Simulation summary

r2SCAN+rVV10 gives a surface O atom (bonded to Si, and to Hf of the adsorbate; 0.4 Å below the adsorbate-free surface's top heavy atom) beside the adsorbed product of the step O-H* + Hf(NEtMe)4 → O-Hf(NEtMe)3* + HNEtMe on SiO2 (amorphous, 4.1 surface OH per nm²) (adsorption density 0.69 nm⁻²) (remark: one small patch, and a learned potential made the glass; the surface is metastable, as it has a lower form; the product may have lower forms) a r(O-Si) of 1.59 Å and an O(surface)-Hf(adsorbate) bond distance of 1.97 Å.
r2SCAN+rVV10 gives the ligand transfer O* + SOCl2 → O-SOCl* + Cl*, which hands Cl to a top W atom (originally bonded to 5 O) on bare monoclinic WO3(001) (1.08 nm² cell) (remark: not checked against measurements) an energy barrier from the adsorbed state of 0.80 eV, a saddle-point energy relative to the separated reactants of -0.09 eV and an overall activation energy, taken as the largest climb from any state to a later one of 0.80 eV.
ωB97M-V//ωB97X-D3(BJ) predicts that the gas-phase dissociative ionization e⁻ + NEtMe → MeN=CH2 + CH3⁺ + 2 e⁻ (parent molecule: ethylmethylaminyl radical) (remark: not checked against measurements) has a thermodynamic threshold (T = 0 K) of 10.78 eV.
r²SCAN gives the undissociated 60° dislocation in AlSb (F-43m) (Burgers vector 1/2⟨110⟩, line along ⟨110⟩, glide plane (111), core structure: glide set, with a 5/7 ring and a single period, dipole array with cores 21 Å apart) (remark: not checked against measurements) a shortest Al–Sb bond at the Sb dislocation core of 2.60 Å, a maximum Al–Sb bond length at the Sb core of 2.84 Å and a d(Sb-Sb) at the Sb core of 2.85 Å.
HSE06 gives substitutional N on the O site in amorphous In-Ga-O (In:Ga = 1:2) (O site, original bond lengths Ga–O 1.85 Å, In–O 2.12 Å, In–O 2.19 Å, Ga–O 2.21 Å) (remark: a learned potential made the glass; not checked against measurements, and a related check on crystals missed; one site in one model) an energy of the oxygen vacancy filling reaction with half a molecule of N2 (defect charge 0 unfilled and -1 filled, Fermi level at the conduction band minimum, negative if favoured) of -0.92 eV and an energy of the oxygen vacancy filling reaction with half a molecule of N2 (defect charge +2 unfilled and -1 filled, Fermi level at the conduction band minimum, negative if favoured) of -1.77 eV.
r2SCAN+rVV10 predicts that Al0.67Sc0.33N (wurtzite), B content 16.7% of cation sites ((0001)-oriented film at +3% biaxial strain, single Al24Sc16B8N48 special quasirandom structure) has a mean Born effective charge of aluminum at right angles to the c axis of 2.66 e, an average Born effective charge of Al along the c axis of 2.86 e, a mean Born effective charge of scandium at right angles to the c axis of 3.15 e, an average Born effective charge of Sc along the c axis of 3.54 e, a mean Born effective charge of boron at right angles to the c axis of 2.43 e and an average Born effective charge of B along the c axis of 2.32 e.
ωB97X-D3(BJ) gives the gas-phase reaction Ru(chd)(CO)2 + Si(NH2)(OSiH3)3 → RuH(NHSi(OSiH3)3)(chd)(CO)2 (second reactant: a molecular model of an amino group on oxide; surface modeled: silicon oxynitride; chd: 1,3-cyclohexadiene) (remark: the pair has a much lower bound form, so the molecule may stay on the site instead; a species has a lower, rearranged form; the path may end in a higher isomer of the product) a reaction entropy ΔSr (298 K, 1 bar) of -220.6 J/(mol K) and a ZPE correction to ΔH_rxn of -0.3 kJ mol⁻¹.
r2SCAN+rVV10 predicts that a Cl atom (in AlCl2; bonded to Al, and to Ni of the surface) of reacted AlMeCl2 (split into AlCl2 (on Ni and Si) and CH3 (on Si)) on pristine NiSi(010) in the Pnma setting with b as the smallest lattice parameter (adsorption density 0.89 nm⁻²) (remark: the thin slab distorts; the surface is metastable, as it has a lower form; other products may be lower) has a r(Cl-Al) of 2.23 Å, a length of the Cl-Ni bond to the substrate of 2.41 Å and a height relative to the topmost heavy atom of the surface before adsorption of 2.4 Å.
transition-state theory on rev-vdW-DF2//r2SCAN+rVV10 predicts that the reaction O-H* + MoO2Cl2 → O-MoO2Cl* + HCl at a full inhibitor layer of (diethylamino)trimethylsilane (bound by SiMe3(NEt2) + H* → SiC3H9* + C4H11N; 2.7 per nm²), less one molecule per cell, on a-Al2O3 with an OH site density of 7.2 sites/nm² (lateral cell area 1.11 nm², under 10 Pa of gas) (remark: not checked against measurements; one patch of a glass that a learned potential made; the slab has a lower form; with estimated vibrations) has a log₁₀ of the net reaction rate per surface site (s⁻¹) at 250 °C, side reactions ignored of -1.6, a log₁₀ of the net reaction rate per surface site (s⁻¹) at 400 °C, side reactions ignored of -1.4 and a log₁₀ of the net reaction rate per surface site (s⁻¹) at 550 °C, side reactions ignored of -1.2.
RPBE//rev-vdW-DF2 gives the dissociation of adsorbed Ta(CH2) into adsorbed Ta and adsorbed CH2 on the Al-terminated Al3Ta(110) surface (remark: this method puts whole depositions too far uphill) a surface reaction energy ΔE, each adsorbate in its own cell of 0.65 eV.
r²SCAN predicts that an In atom (bonded to 6 O; to 5 O without the defect; 2.65 Å from the defect) at interstitial H (charge -1; as a hydroxyl; nearest metals Zn at 2.5 Å, In at 2.7 Å, In at 2.9 Å, Zn at 3.0 Å and In at 3.4 Å) in amorphous InGaZnO4 of low density (5.24 g/cm³) (remark: not checked against measurements; a learned potential made the glass; the structure isn't a minimum in HSE06; it may ionize in a larger cell; metals trap two of the electrons, and in HSE06 such forms are almost never as stable as charge +1; without the cell's charged background, about 0.2 eV higher per unit of positive charge; with the core hole its sign may differ) has an initial-state indium 1s core-electron binding energy minus its mean value in the film without defects of -0.59 eV and an initial-state In 1s core-level binding energy shift relative to the same atom in the defect-free structure of -0.56 eV.
PBE0-D3(BJ)//ωB97X-D3(BJ) predicts that the gas-phase dissociative ionization e⁻ + ZnHPh → ZnPh⁺ + H + 2 e⁻ (remark: not checked against measurements) has a thermodynamic threshold (T = 0 K) of 10.32 eV.
optB88-vdW//rev-vdW-DF2 gives the reaction Ir(cyclo[CCH2CH2CHCHCH2CH2CH])(MeCp)* → Ir(MeCp)* + cyclo[CCH2CH2CHCHCH2CH2CH]* on Ir(111) (remark: the same calculation in rev-vdW-DF2 missed its lab check; only an estimate, as no saddle converged) a forward barrier Ea,fwd, referenced to the adsorbed reactant of 1.72 eV.
PBE0-D3(BJ)//ωB97X-D3(BJ) predicts that the gas-phase dissociative electron attachment e⁻ + GaMe2(nPr) → GaMe2 + nPr⁻ (remark: not checked against measurements) has a thermodynamic threshold (T = 0 K) of 3.11 eV.
PBE0-D3(BJ)/SMD//B3LYP-D4 with no outer waters and a literature proton hydration energy predicts that the aqueous half-reaction [Cu(OH)4]⁻ + e⁻ ⇌ [Cu(OH)4]²⁻ (remark: the same calculation in ωB97M-V/SMD missed its lab check; the method's mean absolute error on like measurements is 0.38 V) has a standard reduction potential E° versus the standard hydrogen electrode of 0.39 V.
harmonic transition-state theory on r2SCAN+rVV10//rev-vdW-DF2 gives SiCl2N(CH3)2(ads) → SiClN(CH3)2(ads) + Cl(ads) on C54-TiSi2(131) (Si/Ti termination, a < b < c) (remark: the same calculation in rev-vdW-DF2 missed its lab check on barriers; a reactant or product has no intact minimum) a log10 of the forward rate coefficient in s⁻¹ at 200 °C of 12.2, a log10 of the forward rate coefficient in s⁻¹ at 300 °C of 12.3 and a log10 of the forward rate coefficient in s⁻¹ at 400 °C of 12.3.
r2SCAN+rVV10//rev-vdW-DF2 predicts that the reaction Ni(iPr-amd)2* → Ni(iPr-amd)* + iPr-amd* on Ni-terminated δ-Ni2Si(100) (axes b < a < c) (iPr-amd: N,N'-diisopropylacetamidinate) (remark: the same calculation in rev-vdW-DF2 missed its lab check; DFT didn't follow the whole path) has a forward barrier Ea,fwd, referenced to the adsorbed reactant of 0.83 eV and a transition-state energy referenced to the vapor-phase reactant of -2.80 eV.
HSE06 predicts that Li migration by the interstitial mechanism in anatase TiO2 (I41/amd) (path: the lowest for long-range travel, charge +1) (remark: not checked against measurements) has a lowest principal component of the activation elastic dipole tensor, transition state minus the orientation average of the ground state (positive if the crystal expands) of -4.1 eV, a ΔP2 (ΔP1 ≤ ΔP2 ≤ ΔP3), principal values of the saddle-point elastic dipole minus the orientation-averaged ground-state dipole, positive = expansive of 1.2 eV and a highest principal value of the activation elastic dipole tensor (saddle point minus orientation-averaged ground state, positive for expansion) of 4.0 eV.
PBEsol on rescaled r2SCAN geometries predicts that the bound O–vacancy pair, with the vacancy on the Pd site, in Pd2Si (P-62m) (the lowest of the inequivalent Pd sites, O next to 2 Si, including the vacancy's formation, O taken from H2O with release of H2, removed Pd referred to the pure element) (remark: not checked against measurements; the whole cell distorts, so it may depend much on the cell's size) has a solution energy without ZPE correction of 3.09 eV and an impurity solution energy after r2SCAN zero-point correction of 2.87 eV.
ωB97M-V//ωB97X-D3(BJ) predicts that the reaction InCl2(PH3)(g) + e⁻ → InCl2⁺(g) + PH3(g) + 2e⁻ (remark: not checked against measurements) has a thermodynamic threshold (T = 0 K) of 8.52 eV.
DD-PBE0 on r2SCAN geometries predicts that an extra Li atom in amorphous CaMgSi2O6 (charge +1, mean over cells) (remark: not checked against measurements; a learned potential made the glass) has a barrier to diffuse 10 Å from its lowest-energy site of 1.16 eV.
ωB97M-V//ωB97X-D3(BJ) predicts that the gas-phase dissociation Sn(dmamp)2 → Sn(dmamp) + dmamp (dmamp: 1-dimethylamino-2-methyl-2-propoxo) (remark: not checked against measurements) has a D_0 of 4.09 eV.
detailed balance with unit sticking on rev-vdW-DF2 gives SiCl4 adsorbed on Si-terminated NbSi2(10-12) (remark: this method missed its lab check on binding energies) a lg(k_des/s⁻¹) at T = 200 °C of 12.0, a lg(k_des/s⁻¹) at T = 300 °C of 12.5 and a lg(k_des/s⁻¹) at T = 400 °C of 12.9.
ωB97X-D3(BJ) predicts that gaseous SiH2(OtBu)⁻ (singlet, anion of: (tert-butoxo)dihydridosilicon) has a ZPE of 3.822 eV.
HSE06 on r2SCAN+rVV10 geometries predicts that Sn-substituted perovskite BaTiO3 (2 Sn on Ti sites per 8 formula units) (single SQS, zero stress, space group Cm) (remark: not checked against measurements) has a theoretical E_gap of 4.09 eV.
r2SCAN+rVV10 predicts that an inhibitor layer of acetone (bound by acetone → C3H5O* + ½ H2) on bare W(110) surface (in-plane cell area 1.48 nm², areal density of 0.7 molecules/nm²) has a surface work function of 4.53 eV.
a collision-limit estimate on PBE0-D3(BJ) gives the gas-phase reaction [SrH2]2 → 2 SrH2 (remark: not checked against measurements) an upper bound on log10(k∞/s⁻¹) at 200 °C of -8.6, an upper bound on log10(k∞/s⁻¹) at 300 °C of -4.1 and an upper bound on log10(k∞/s⁻¹) at 400 °C of -0.9.
r2SCAN+rVV10 predicts that Pbca-ZrO2 (antipolar orthorhombic polymorph) (at the equilibrium lattice parameters) has a mean Zr charge state from Bader partitioning, positive for electron loss of 2.69 e and a mean O charge state from Bader partitioning, positive for electron loss of -1.35 e.
RPBE gives the jump of one solute Sn atom into a neighboring Al vacancy in Al (Fm-3m) (2.83 Å jump with fractional vector 0, 0.5, 0.5) (remark: not checked against measurements) a migration barrier of 0.29 eV.
r2SCAN+rVV10 gives the reaction Si-O + NH3 → Si-NH2 + H-O of one molecule with one Si-O bond in Si2N2O glass (at the TS geometry for scission of a representative 1.61 Å bond in a 122° Si–O–Si linkage, attacked Si attached to 3 O and 1 N, leaving-group O to 2 Si) (remark: a learned potential made the glass; the attacked bond doesn't fully break) a net Bader charge of the silicon atom under attack of 3.20 e, a QTAIM charge of the leaving O atom of -1.54 e, a net atomic charge of the molecule's N from Bader analysis of -1.56 e and an atoms-in-molecules (AIM) net charge of the transferred hydrogen of 0.60 e.
r2SCAN+rVV10 gives wurtzite AlN with Mg on 25% of the cation sites and Ge on 25% of the cation sites (stress-free, one quasi-random Al24Mg12Ge12N48 cell) a c-axis longitudinal speed of sound under open-circuit conditions of 9.44 km/s.
HSE06 ΔSCF on r2SCAN+rVV10 geometries gives an N atom (in CH5InN; bonded to 2 H and In; accepting 2 H bonds from N) of the adsorbed product of the step N-InMe2* + NH3 → N-InMe(NH2)* + CH4 (earlier: InMe3 binds at N-H and loses Me as CH4) on β-Si3N4(0001) surface with 6.0 NH2 and 6.0 NH groups per nm² (adsorption density 0.67 nm⁻²) (remark: not checked against measurements; the product may have lower forms) a N 1s chemical shift referenced to the nitrogen atom bonded to 3 H in the free NH3 molecule of -3.87 eV.